Calculated properties

When CuHgSeBr (Pmma) is calculated with r²SCAN+rVV10, the elastic shear modulus is 11.0 GPa, the elastic modulus is 30.1 GPa, the Poisson's ratio is 0.37, the calculated density is 6.92 g/cc, the inverse volume compressibility is 36.5 GPa and the AU is 0.39. In experiments on CuHgSeBr (orthorhombic), the density is 6.9 g/cm³ (X-ray density from lattice parameters, X-ray diffraction).
When monoclinic potassium silver nitrate (P2_1/c) is calculated with DFT (r2SCAN), the bulk elastic modulus is 26 GPa.
We ran r²SCAN+rVV10 on monoclinic sodium terbium dysprosium telluride (Na3Tb2DyTe6) (C2/m) and found that its density-of-states mass of conduction electrons is 1.2 m0, its conduction band effective density of states Nc at 300 K is 3.4e+19 cm⁻³, its energy separation to the next conduction band is 0.33 eV, its hole effective mass mh* is 0.52 m0, its density-of-states mass md* for holes is 1.0 m0 and its effective DOS Nv (T = 300 K) is 2.6e+19 cm⁻³.
We ran r²SCAN+rVV10 on CaAl2Te4 (Cccm) and found that its formation energy is -0.92 eV atom⁻¹.